{"compound": "silicon", "system": "Nb(i), charge 0, spin 1/2, about C3v symmetry, nucleus: Si with 4 Si at 2.32 to 2.48 Å and 1 Nb at 2.46 Å, 2.46 Å from the atom with the most spin, mean of 3 alike", "method": "HSE06", "remark": "sensitive to the k-mesh", "Voronoi spin population of the atom [electrons]": 0.023, "net s-electron spin within the atom's projector augmented-wave sphere [electrons]": -0.001, "l = 1 component of the spin population in the atom's PAW sphere [electrons]": -0.001, "atomic d spin population ρd (PAW sphere) [electrons]": 0.004}